First-principles data

DD-r2SCAN run on polar orthorhombic HfO2 (Pca2_1, orthorhombic), pair made of a fluorine-on-oxygen substitution and a scandium-on-hafnium substitution (FO–ScHf), global-minimum configuration found for each charge state (remark: not checked against measurements) finished: lowest eigenvalue of the elastic dipole tensor in charge state -2, with the Fermi level at the VBM (positive for lattice expansion) = -0.3 eV, elastic dipole P_mid (intermediate eigenvalue, positive for outward expansion of the crystal), charge -2, EF = VBM = 4.4 eV, highest elastic dipole principal value for the defect with charge -2, Fermi level at the top of the valence band (expansion positive) = 18.4 eV